DFT results

Ge(NH₂)₂⁺ formation from gas-phase GeCl(NH₂)₂ (e⁻ + GeCl(NH₂)₂ → Ge(NH₂)₂⁺ + Cl + 2e⁻) by r2SCAN-D4//ωB97X-D3(BJ) (remark: not checked against measurements) => thermochemical threshold energy at 0 K 10.71 eV
gas-phase dissociative ionization e⁻ + AlMe(OMe)2 → AlMe(OMe)⁺ + OCH3 + 2 e⁻ by PBE0-D3(BJ)//ωB97X-D3(BJ) (remark: not checked against measurements) => thermochemical threshold energy at 0 K 11.10 eV